Computed values

Compound  Case  Method  Remark  log10 of the net rate per site in s⁻¹ at 150 °C, ignoring competing reactions  log10 of the net rate per site in s⁻¹ at 250 °C, ignoring competing reactions  log10 of the net rate per site in s⁻¹ at 350 °C, ignoring competing reactions  log10 of the net rate per site in s⁻¹ at 450 °C, ignoring competing reactions
amorphous SiO2 with 4.1×10¹⁴ OH/cm²  reaction O-H* + Hf(MeCp)2Me(OMe) → O-Hf(MeCp)2(OMe)* + CH4 (Hf(MeCp)2Me(OMe) = methoxo(methyl)bis(methylcyclopentadienyl)hafnium), lateral cell area 1.45 nm², under 10 Pa of gas  transition-state theory on optB88-vdW//r2SCAN+rVV10  r2SCAN+rVV10 missed its lab check on sticking probabilities; a lower path may exist; one patch of a glass that a learned potential made; the reference surface relaxed to a lower form; the slab has a lower form; with estimated vibrations  3.7  4.1  4.0  3.5